Computed values

PBEsol gives CaBe2As2 [#164] (+2% uniaxial strain along [0001], other dimensions held) (remark: without LO-TO splitting) a top optical phonon of 455 cm-1.
MACE-MPA-0 (machine-learned potential) gives CaPbZr2O6 [#25] (remark: without LO-TO splitting) a top optical phonon of 713 cm-1.
PBEsol predicts that PbSnO3 [#99] (on the lattice of PbTiO3) (remark: without LO-TO splitting) has a top optical phonon of 814 cm-1.
PBEsol predicts that In3GaN3As [#156] (+4.5% shear strain between [0001] and [11-20]) (remark: without LO-TO splitting) has a top optical phonon of 538 cm-1.